Calculations on a Co atom occupying a Ti lattice site in anatase titanium dioxide (space group I41/amd) (charge 0, spin 1/2, about C2v symmetry, nucleus: Ti with 6 O at 1.92 to 2.00 Å, 3.03 Å from the atom with the most spin, mean of 2 alike) with PBEsol on HSE06 geometries (remark: hardly checked against measurements for such a metal; a lower, rearranged state exists) yield a ⁴⁷Ti isotropic hyperfine coupling constant of -2.96 MHz and a ⁴⁷Ti anisotropic hyperfine coupling b (A∥ = a + 2b) of -0.36 MHz.

Calculations on Si on Hf's site next to Sr on Hf's site in HfZrO4 (space group Pc) (polar orthorhombic phase, Hf and Zr in alternate (001) planes, charge -1, spin 1/2, about C1 symmetry, nucleus: Hf with 7 O at 2.07 to 2.21 Å, 2.14 Å from the atom with the most spin) with r²SCAN on HSE06 geometries (remark: this charge is never the stable one; the isotropic part lacks core polarization) yield a Hf-177 isotropic HFCC of -13.8 MHz and an axial part (A∥ − A_iso)/2 of the ¹⁷⁷Hf hyperfine tensor of -0.47 MHz.

With PBEsol ΔSCF on r²SCAN+rVV10 geometries, we obtain for a surface Hf atom (bonded to 5 O, and to F of the adsorbate; 0.9 Å below the adsorbate-free surface's top heavy atom) beside intact adsorbed SF6 on clean m-HfO2(001) (adsorbed at an areal density of 0.95/nm²) (remark: its lab check passed, but had no case like this; the surface is metastable, as it has a lower form; less sure for a transition metal in a compound) a Hf 4f7/2 CLS relative to the substrate component of 0.12 eV.

Calculations on gaseous Cr(CO)4(PF3) (name: tetracarbonyl(trifluorophosphine)chromium) with G0W0@ωB97X-D3(BJ)//ωB97X-D3(BJ) (remark: not checked against measurements) yield an IE of occupied level 7, numbered from the top with degenerate levels merged of 15.4 eV, an IE of occupied level 8, numbered from the top with degenerate levels merged of 15.9 eV, an IE of occupied level 9, numbered from the top with degenerate levels merged of 16.1 eV, an IE of occupied level 10, numbered from the top with degenerate levels merged of 16.1 eV, an IE of occupied level 11, numbered from the top with degenerate levels merged of 16.5 eV and an IE of occupied level 12, numbered from the top with degenerate levels merged of 17.5 eV.

Calculations on the pre-reaction complex of the gas-phase protolysis Hf(CH3O)I3 + CH3OH → Hf(CH3O)2I2 + HI (in the singlet electronic state) with PW6B95-D3(BJ)//ωB97X-D3(BJ) (remark: not checked against measurements) yield a 298 K enthalpy referenced to the isolated reactants of -80.7 kJ/mol.

With r²SCAN+rVV10, we obtain for a C atom occupying a Zn lattice site in MgZnSe2 (space group P-4m2) (chemically ordered alloy) (remark: the spin is unsure) a number of unpaired electrons (q = +2) of 0.0, a number of unpaired electrons (q = +1) of 1, a number of unpaired electrons (q = 0) of 0.0, a number of unpaired electrons (q = -1) of 1, a number of unpaired electrons (q = -2) of 2 and a local magnetic moment on the C atom in charge state +1, within its PAW sphere of 0.36 μ_B.

Calculations on an Al atom occupying a Zr lattice site next to a La atom occupying a Zr lattice site in monoclinic zirconium dioxide (space group P21/c) (charge -1, spin 1/2, about C1 symmetry, nucleus: Zr with 7 O at 2.02 to 2.34 Å, 3.62 Å from the atom with the most spin) with PBEsol on HSE06 geometries (remark: this charge is never the stable one; the isotropic part lacks core polarization) yield an axial hyperfine parameter b of ⁹¹Zr (defined by A∥ = a + 2b) of -0.94 MHz.

With DFT-r2SCAN, we obtain for a Be atom occupying an Al lattice site next to a N-site vacancy in wurtzite aluminum nitride (space group P63mc) (energetically preferred configuration in each charge state) (remark: not checked against measurements) a relaxation volume (charge state +1, electron reservoir at the VBM) of -1.0 Å³, a trace of the relaxation volume tensor for q = +1, EF at the CBM of 5.7 Å³, a ∂E^f/∂ε_biax, (001) plane, tensile ε > 0, q = +1, EF = VBM of 89 meV/%, a dE_f/dε for uniaxial stress ∥ [100] (ε > 0 in tension, q = +1, EF = E_VBM, min. over orientations) of 14 meV/% and a max. dE_f/dε over orientations (uniaxial stress ∥ [100], tensile ε > 0, q = +1, EF = E_VBM) of 68 meV/%.

Calculations on HfS2 (P-3m1) with P on 2.08% of the S sites (6.2×10²⁰ cm⁻³) (periodically doped bulk layered solid, neutral dopants, cell held at the pristine r2SCAN+rVV10 size and shape, no spin-orbit interaction) with HSE06 on r²SCAN+rVV10 geometries (remark: not checked against measurements; the valence band edge is ill-defined) yield a computed ε̄_p(min) − EV of the in-gap P p level, minority spin of 0.95 eV, a computed E − EV at the bottom of the minority-spin P p gap level of 0.92 eV, a computed E_top(P p, minority spin, in gap) − E_VBM of 0.95 eV, a fractional occupation of the minority-spin P p level within the gap of 0.0 % and a P projection of the minority-spin P p-like in-gap band of 34 %.

Calculations on an O atom (bonded to 1 In and 2 Ga; 2.73 Å from the defect) at an O vacancy holding one H (charge -1; as H on metal; the missing O was bonded to 3 Ga; nearest metals Ga at 1.8 Å, Ga at 1.8 Å, Ga at 2.0 Å, Ga at 3.3 Å and Ga at 3.6 Å) in amorphous InGaO_x (In/Ga = 1/5) with HSE06 on r²SCAN geometries (remark: such values missed their lab check; a learned potential made the glass; metals trap two of the electrons, and in HSE06 such forms are almost never as stable as charge +1) yield a nuclear quadrupole coupling constant C_Q of ¹⁷O of 4.89 MHz.

With DFT-r2SCAN, we obtain for a Ga atom (with a share of the trapped electrons; neighbours O at 1.87, 1.89 and 1.91 Å; nearest metal In at 2.62 Å; 1.72 Å from the defect) at an O vacancy holding one H (charge -1; as H on metal; the missing O was bonded to 1 In and 2 Ga; nearest metals Ga at 1.7 Å, In at 1.8 Å, Ga at 2.1 Å, Ga at 3.0 Å and Ga at 3.5 Å) in non-crystalline In–Ga–Zn oxide with [In]:[Ga]:[Zn] = 2:3:1 (remark: such values missed their lab check; a learned potential made the glass; the structure isn't a minimum in HSE06; metals trap two of the electrons, and in HSE06 such forms are almost never as stable as charge +1; includes a lasting rearrangement of the glass) a ⁷¹Ga C_Q of -13.5 MHz and an electric field gradient asymmetry parameter of 0.15.

With DFT-HSE06, we obtain for a Cd atom occupying a Ga lattice site next to a Cd atom occupying a Ga lattice site in wurtzite gallium nitride (energetically preferred configuration in each charge state) (remark: not checked against measurements) a formation energy change ΔE_form of the defect in charge state 0 for a -1.5% hydrostatic change in cell volume of 316 meV, a formation energy change ΔE_form of the defect in charge state 0 for a +1.5% hydrostatic change in cell volume of -309 meV, a ΔE_form (-2% biaxial strain, (001) plane, q = 0) of 606 meV, a ΔE_form (+2% biaxial strain, (001) plane, q = 0) of -670 meV, a formation energy at -1% strain under [100] uniaxial stress relative to the unstrained crystal, charge state 0, energetically most favourable orientation of 78 meV and a formation energy at +1% strain under [100] uniaxial stress relative to the unstrained crystal, charge state 0, energetically most favourable orientation of -132 meV.

With r²SCAN+rVV10, we obtain for a Si atom (bonded to 3 O and C) of intact adsorbed (3-aminopropyl)triethoxysilane on clean (110) surface of molybdenum (adsorbed at an areal density of 0.65/nm²) a minimum Si–O bond length of 1.66 Å, a max. Si-O bond distance of 1.68 Å, a bond distance R(Si–C) of 1.87 Å and a perpendicular height above the outermost heavy atom of the adsorbate-free substrate of 2.8 Å.

Calculations on the band of the C-C stretch of CH bonded to two C and Ru (the lower in wavenumber of 2 such; one mode per cell) at the reacting site after the step N-H* + RuCp2 → N-Ru(C5H5)* + CpH on β-Si3N4(0001) functionalized with NH2 at 6.0/nm² and NH at 6.0/nm² (cell area 1.5 nm²) with rev-vdW-DF2 (remark: not checked against measurements; the product may have lower forms) yield an IR band intensity per simulation cell (electric field along the surface normal) of 8.8 km/mol.

Calculations on thermal MoI4/SiHCl3/H2 ALD of MoSi2 on tetragonal MoSi2(110) with Mo/Si termination (doses: 10 Pa for 2 s then 100 Pa for 10 s then 100 Pa for 10 s, with 5 s purges) with a mean-field microkinetic model on RPBE//rev-vdW-DF2 (worse than guessing on published processes) (remark: this model missed its lab check; growth from the precursor alone may be false; some by-products' volatility is assumed; unlimited, CVD-like growth from an endless supply of gas, off the film's composition) yield a net Mo loading per cycle at T = 400 °C of 24 atoms/nm² and a net Si loading per cycle at T = 400 °C of 14 atoms/nm².

Calculations on a Si atom (bonded to 4 N at 1.65 to 1.86 Å; 3.3 Å from the defect's centre; 5.1 Å into the amorphous Si3N4 from the interface at the metal face (0001) of Al0.25Ga0.75N) at interstitial H (charge +1; 4.7 Å into the amorphous Si3N4 from the interface at the N face (000-1) of Al0.25Ga0.75N) in a stack of Si3N4 on polar Al0.25Ga0.75N surfaces with DFT-HSE06 (remark: one small model of the interface) yield a Si IAO charge (ground state) of 1.48 e.

With harmonic transition-state theory on RPBE//rev-vdW-DF2, we obtain for the elementary step CNH2* → NH2* + C* on RuAl(110) with mixed Al/Ru termination a log10 kf(200 °C) in s⁻¹ of -1.4, a log10 kf(300 °C) in s⁻¹ of 1.1, a log10 kf(400 °C) in s⁻¹ of 2.8 and a common logarithm of the rate constant of the back reaction in s⁻¹ per site, at 300 °C and unit coverages of 2.9.

With RPBE, we obtain for Mn/Pt(100), single adatom at a close-packed step an adatom energy at the step bottom relative to the terrace of -0.205 eV.

With r²SCAN+rVV10//rev-vdW-DF2, we obtain for adsorbed atomic H on Si-terminated NiSi2(111) precovered with 6.9 × 10¹⁴ I atoms/cm² (surface cell area 1.15 nm²) (remark: the same calculation in rev-vdW-DF2 missed its lab check on clean surfaces) a ΔEf (vs. H2(g)) of -0.42 eV and a change in adsorbate binding energy from the clean surface (positive = weakened, negative = strengthened) of 0.00 eV.

With detailed balance with unit sticking on optB88-vdW//rev-vdW-DF2, we obtain for SiCl3I adsorbed on the NiSi (010) facet terminated by nickel and silicon (b axis shortest, c axis longest) (remark: the same calculation in rev-vdW-DF2 missed its lab check on binding energies) a base-10 logarithm of the desorption rate constant in s⁻¹ at 200 °C of 9.8, a base-10 logarithm of the desorption rate constant in s⁻¹ at 300 °C of 10.9 and a base-10 logarithm of the desorption rate constant in s⁻¹ at 400 °C of 11.6.

Calculations on Cd on Nb's site in NbAl3 (space group I4/mmm) with DFT-r2SCAN yield a Bader charge on Cd of -0.62 e, a local magnetic moment on Cd of 0 μ_B, a trace of the relaxation volume tensor of 7.6 Å³ and a d_min(Cd-Al) of 2.77 Å.

With TASK on r²SCAN geometries, we obtain for Si3Ge (P-4m2) with Ga on 0.521% of the Si sites (1.9×10²⁰ cm⁻³) (ordered alloy, periodic array of neutral dopants, site beside 2 Si and 2 Ge, at the undoped r2SCAN lattice, site symmetry mm2, no spin-orbit coupling) (remark: the same calculation in HSE06 missed its lab check; another form is close in energy, and other methods may prefer it) a rigid-band optical effective mass of the undoped host along the c axis at the same hole density of 0.283 m_e and a conductivity effective mass perpendicular to c for the undoped host with rigid bands at the same hole concentration of 0.288 m_e.

Calculations on a recoiling Ga atom in InGaAs2 (CuAu-ordered zinc blende structure, bonded to 4 As, 144-atom cell at 0 K, kicked along [-0.75 1 0.93], 65° from pointing at a bonded neighbour, on a line that passes 2.0 Å from the In atom 3.6 Å ahead, one trajectory after a recoil of 8.29 eV) with r²SCAN molecular dynamics yield an instantaneous KE of the primary recoil (t = 5.19 fs) of 8.09 eV, an instantaneous KE of the primary recoil (t = 7.56 fs) of 7.92 eV, an instantaneous KE of the primary recoil (t = 12.4 fs) of 7.50 eV, an instantaneous KE of the primary recoil (t = 17.38 fs) of 7.05 eV, an instantaneous KE of the primary recoil (t = 27.81 fs) of 6.18 eV and an instantaneous KE of the primary recoil (t = 39.04 fs) of 5.17 eV.

With r²SCAN+rVV10, we obtain for the reaction Sn(NH2)2* + F* + NH3(g) → Sn(NH2)3* + HF(g) at a top Sn atom (originally bonded to 6 F) on SnF4 (001) (1.65 nm² surface cell) (remark: not checked against measurements) a reaction energy of the ligand's uptake of 0.15 eV.

With r²SCAN+rVV10, we obtain for the etch step Cl2(g) → 2 Cl (near the surface, with no covalent bond to it), with none of the surface's bonds parted (the first reaction of Cl2 near the C-C dimer bond of (*C)2(*CH)CH) on C(100)-(2×1):H diamond, singly H-terminated dimer atoms (1.01 nm² surface cell) (remark: this method missed its lab check on barriers; a spin crossing wasn't calculated; another bond may react more easily; its electronic state is in doubt) a ΔE‡ relative to the adsorbed state of 1.30 eV, an energy of the transition state relative to the isolated reactants of 1.10 eV, an activation energy of the reverse reaction of 0.07 eV and an Ea,overall (largest rise from any state to a later one) of 1.30 eV.

Calculations on the etch step (*Ge)(*GeH)2GeH + N2O(g) → (*Ge)(*GeH)GeH-O-*GeH + N2(g) (N2O inserting O into the Ge-Ge chain bond) on Ge(110) surface with each topmost Ge atom bonded to one H atom (1.36 nm² surface cell) with r²SCAN+rVV10 (remark: its k-points omit Γ, so the gap may be too wide) yield a slab HOMO energy vs. vacuum before the reaction step of -4.97 eV, a lowest unoccupied level of the slab relative to the vacuum level before reaction of -2.84 eV, an E_HOMO − E_vac of the slab (after the step, any gaseous product desorbed) of -5.14 eV and a vacuum-aligned lowest unoccupied level of the product slab, free of gaseous products of -3.04 eV.

With a collision-limit estimate on r²SCAN-D4//PBE0-D3(BJ), we obtain for the gas-phase reaction MnCp(CO)2(NCMe) → MnCp(CO)(NCMe) + CO (NCMe: acetonitrile) (remark: not checked against measurements) a log10 of the upper limit to the high-pressure-limit rate constant (s⁻¹) at 200 °C of -2.9 and a log10 of the upper limit to the high-pressure-limit rate constant (s⁻¹) at 300 °C of 1.0.

With DFT-r2SCAN, we obtain for the recoil ejection of TiO from the surface of TiN(100) in which 8.4 N per nm² have been replaced by O, from an initially bare slab (kick along the outward surface normal applied to TiO as a unit, bridging ligands included, 2 Ti-N, 2 Ti-O and 4 O-Ti surface bonds, Ti 0.36 Å beneath the topmost atom, 0.71 nm² supercell, T = 0 K) a mean length of its Ti–N bonds with the surface prior to the kick of 2.01 Å, a mean length of its Ti–O bonds with the surface prior to the kick of 2.18 Å, a mean length of its O–Ti bonds with the surface prior to the kick of 2.15 Å, a Ti-O bond length within the group before the kick of 2.12 Å, a pre-recoil total Bader charge of the fragment of 0.21 e and a net Bader charge of the kicked titanium atom prior to recoil of 1.64 e.

Calculations on an O atom (bonded to 3 Ga; 2.83 Å from the defect) at interstitial H (charge +1; as a hydroxyl; nearest metals Ga at 2.4 Å, Zn at 2.6 Å, Ga at 2.6 Å, Zn at 3.1 Å and Ga at 3.1 Å) in amorphous GaZnO_x (Ga/Zn = 5/1) with LAK on r²SCAN geometries (remark: such values missed their lab check; a learned potential made the glass; includes a lasting rearrangement of the glass) yield a nuclear quadrupole coupling constant C_Q of ¹⁷O of 5.40 MHz.

With rev-vdW-DF2, we obtain for the band of the O-H stretch of hydrogen-bonded OH bonded to Si (the 2nd highest in wavenumber of 3 such; one mode per cell) at the reacting site after the step O-H* + SiMe3(OEt) → O-SiMe2(OEt)* + CH4 on amorphous SiO2 slab bearing 4.1 OH per square nanometer of surface (cell area 1.5 nm²) (remark: such values missed their lab check in r2SCAN+rVV10; one small patch, and a learned potential made the glass; the product may have lower forms) a vibrational frequency in the harmonic approximation of 3221 cm-1.

With DD-RSH-CAM, we obtain for a Ru atom occupying a Ba lattice site in rhombohedral BTO (remark: a further charge may be stable) a most positive stable charge of 4 e.

With transition-state theory with Eckart tunneling on PBE0-D3(BJ)//ωB97X-D3(BJ), we obtain for the gas-phase protolysis SiF(CH3)3 + HF → SiF2(CH3)2 + CH4 (remark: the same calculation in ωB97M-V missed its lab check on rates) a decadic logarithm of the reaction rate constant in cm³ per molecule per second at 100 °C in the high-pressure limit of -29.8, a decadic logarithm of the reaction rate constant in cm³ per molecule per second at 200 °C in the high-pressure limit of -26.3, a decadic logarithm of the reaction rate constant in cm³ per molecule per second at 300 °C in the high-pressure limit of -24.1 and a decadic logarithm of the reaction rate constant in cm³ per molecule per second at 400 °C in the high-pressure limit of -22.4.